DFT results

[LDA] Al₂BiAsTe₄ (space group P2/m): formation enthalpy = -0.08 eV per atom
[MACE-MPA-0 (machine-learned potential)] Mn₂CoSn (space group F-43m), +2.4% uniaxial strain along [111] (remark: without LO-TO splitting): highest optical phonon frequency at Γ = 204 1/cm
[PBEsol] MgZnSe₂ (space group R3m): softest optical mode frequency at q = 0 (negative if unstable) = 50.29 1/cm, mean clamped-ion dielectric constant = 6.013, orientationally averaged refractive index in the long-wavelength limit = 2.452
[LDA] W₂TaAl₃ (space group Cmmm): average DOS within approximately ±0.2 eV of the Fermi level = 0.513 states/eV per atom
[PBEsol] Mg3STe2 (space group P-3m1), +2% biaxial strain in the (10-10) plane, other dimensions held: softest optical mode frequency at q = 0 (negative if unstable) = 59.15 1/cm
[LDA] In₂Ga₂S₃Te (space group P3m1) (remark: without LO-TO splitting): highest optical phonon frequency at Γ = 304 1/cm
[rVV10] tin selenide (SnSe) (space group Fmm2): average DOS within approximately ±0.2 eV of the Fermi level = 0.062 states/eV per atom
[AM05] Sr2In2O5 (space group P4/mmm) (remark: without LO-TO splitting): highest optical phonon frequency at Γ = 706 1/cm